With r²SCAN+U+rVV10, we obtain for MnGeI4 (C2/m) an absolute value of eQV_zz/h at the germanium nucleus of 1.58 MHz and a highest zero-field quadrupole resonance frequency of the Ge nuclei of 0.261 MHz.